MACE-MPA-0 (machine-learned potential) predicts that Ti$_2$InS (space group R$\bar{3}$m, no. 166) has a VRH shear modulus G of 42.28 GPa, a Hill Young's modulus E$_H$ of 110.9 GPa, a second-order elastic constant C$_{11}$ of 153.7 GPa, a second-order elastic constant C$_{12}$ of 65.52 GPa, a second-order elastic constant C$_{13}$ of 69.13 GPa and a second-order elastic constant C$_{33}$ of 167.1 GPa.
r²SCAN gives the (110) surface of RuFeAl2 (space group Fm-3m) (8.3 Å film) (remark: doubtful) a work function of 4.72 eV.
r²SCAN+D4 gives a 2D sheet of MgCd$_2$Cl$_6$ (space group C2/m, no. 12) (3-layer) an E$_{vac}$ − E$_{VBM}$ of 8.30 eV.
LDA predicts that Ca$_2$IrRh$_3$ (space group R$\bar{3}$m, no. 166) has an electronic DOS in a window of about ±0.4 eV centered on the Fermi energy of 1.121 states/eV per atom.
r²SCAN gives Pb$_\text{In}$ in ZrZnInAl (space group Pmmm, no. 47) (site fraction 1/8) an a-axis length of 4.140 Å, a b-axis lattice constant of 4.176 Å, a lattice parameter c of 4.272 Å, an average nearest-neighbor distance at the 12-coordinate dopant site of 3.012 Å and a change in average atomic volume of 0.711 %.
r²SCAN gives FeSn$_4$ (space group P4/mcc, no. 124) (remark: doubtful) an electronic DOS in a window of about ±0.2 eV centered on the Fermi energy of 0.334 states/eV per atom.
r²SCAN+rVV10 gives NbTi$_2$Se$_6$ (space group C2/m, no. 12) an average distance d$_{avg}$ from Se to the 3 nearest atoms of 2.567 Å.
HSE06 gives a Ta$_5$Au(100) slab (space group Cmmm, no. 65) (film 5.1 angstroms in thickness) an electronic DOS in a window of about ±0.2 eV centered on the Fermi energy of 0.662 states/eV per atom.
r²SCAN predicts that a (001) slab of florenskyite (TiFeP) (film 13.4 angstroms in thickness) (remark: doubtful) has a surface energy per unit area of 2.14 J m⁻².
SOGGA11 gives Pd$_4$CoCu$_3$O$_8$ (space group R$\bar{3}$m, no. 166) a net magnetic moment μ of 0.10 μB/atom.
rVV10 gives Bi$_2$Se$_3$ (space group Cm, no. 8) a VRH shear modulus G of 17.67 GPa, a Hill Young's modulus E$_H$ of 45.68 GPa and a Voigt-Reuss-Hill Poisson ratio ν$_{VRH}$ of 0.293. As measured, Bi2Se3 (R-3m) has a Young's modulus of 70 GPa (film, on c-plane sapphire, approximate, Berkovich nanoindentation).
GGA-PBEsol predicts that a CoCuO$_3$(11$\bar{2}$0) slab (space group R$\bar{3}$, no. 148) (film 9.7 angstroms in thickness) (remark: doubtful) has a surface energy per unit area of 1.18 J m⁻².
SCAN+rVV10 gives Cu$_\text{Pt}$ (site 2 of 2) in Fe$_4$Pt$_3$Ni (space group P4/mmm, no. 123) (16.7% Cu-doped) an electronic DOS in a window of about ±0.4 eV centered on the Fermi energy of 0.650 states/eV per atom, a spin polarisation near the Fermi level of -55.95 %, a net spin magnetic moment per cell of 27.93 Bohr magnetons and a largest single-site spin moment (m$_{max}$) of 3.183 Bohr magnetons.
r²SCAN gives Sc$_3$IrO (space group Cmcm, no. 63) an electronic DOS in a window of about ±0.4 eV centered on the Fermi energy of 0.694 states/eV per atom.
HSE06 gives Sb$_\text{Te}$ (site 3 of 3) in Pb$_5$CdSe$_3$Te$_3$ (space group P3m1, no. 156) (site fraction 1/12) (remark: doubtful: it includes the strain energy of another functional's geometry) a ΔE$_{sub}$ of 1.64 eV.
r²SCAN predicts that the (10-10) surface of HfTiGe (space group P-62m) (12.1 Å film) has a work function of 3.85 eV.
r²SCAN+rVV10 predicts that Se$_\text{Br}$ in Y$_2$O$_2$BrI (space group P4mm, no. 99) (site fraction 1/4) has a net spin magnetic moment per cell of 1 Bohr magnetons.
HSE06 predicts that a TiTa$_2$NbC$_4$(110) slab (space group P4mm, no. 99) (film 4.4 angstroms in thickness) has an electronic DOS in a window of about ±0.2 eV centered on the Fermi energy of 0.244 states/eV per atom.
r²SCAN+SOC gives a Hf$_6$Al$_2$N(111) slab (space group Fm$\bar{3}$m, no. 225) (film 15.0 angstroms in thickness) an electronic DOS in a window of about ±0.2 eV centered on the Fermi energy of 0.858 states/eV per atom.
SevenNet-0 (machine-learned potential) predicts that a neutral Al-on-Ga antisite in GaAlB2P4 (space group Pm) (64-atom cell, from the pure elements) has an E$_{form}$ of -0.14 eV.
B1WC predicts that Al5GaAsP5 (space group R3) has a threshold energy for strong absorption (10 per micrometer) of 3.857 eV, a reflectance R at λ = 589 nm of 24.53 %, a refractive index at 589 nm of 2.963, an imaginary refractive index (589 nm) of 0.000, a refractive index at 193 nm of 2.056 and an imaginary refractive index (193 nm) of 3.034.
r²SCAN+rVV10 gives a V$_4$Al$_5$(001) slab (space group I4/mmm, no. 139) (film 3.5 angstroms in thickness) a work function of 4.36 eV.
r²SCAN gives CuAgNb2O6 (space group P21) an atomic volume of 11.6 Å3/atom.
HSE06 gives Cr substituting for V in CaV2O6 (space group C2/m) (25% Cr) a calculated energy gap between occupied and unoccupied states of 3.226 eV, a net spin magnetic moment per cell of 1 Bohr magnetons and a largest single-site spin moment (m$_{max}$) of 0.854 Bohr magnetons.
r²SCAN gives O substituting for N (site 1 of 2) in Zr4N3 (space group P-1) (1 in 12) an electronic DOS in a window of about ±0.4 eV centered on the Fermi energy of 0.383 states/eV per atom.
HSE06 predicts that a Sc$_3$CoIn$_2$(110) slab (space group P4/mmm, no. 123) (film 4.5 angstroms in thickness) has a calculated band gap E$_g$ of 0.00 eV.
r²SCAN predicts that As$_\text{Sn}$ in AuAgSn$_4$ (space group C2/m, no. 12) (site fraction 1/16) has an electronic DOS in a window of about ±0.4 eV centered on the Fermi energy of 0.395 states/eV per atom.
HSE06 predicts that V$_3$Cu$_2$ (space group I4/mmm, no. 139) (remark: doubtful: it includes the strain energy of another functional's geometry) has a formation enthalpy of 0.04 eV atom⁻¹.
HSE06 gives BaSnRhGe2 (space group Fmm2) a calculated band gap E$_g$ of 0.00 eV.
HSE12 predicts that a Ca$_2$GaGeAs(010) slab (space group P2$_1$/m, no. 11) (film 4.1 angstroms in thickness) has a calculated direct band gap of 1.053 eV.
B1WC gives Ga$_\text{Al}$ (site 2 of 2) in ZnAl$_2$SeTe$_3$ (space group P1, no. 1) (10% Ga-doped) a calculated maximum gap around the Fermi energy of 2.221 eV and a calculated energy gap between occupied and unoccupied states of 2.221 eV.
r²SCAN gives Mo substituting for Pt in L12 TiPt3 (space group Pm-3m) (1 in 24) (remark: doubtful) an electronic DOS in a window of about ±0.4 eV centered on the Fermi energy of 0.482 states/eV per atom.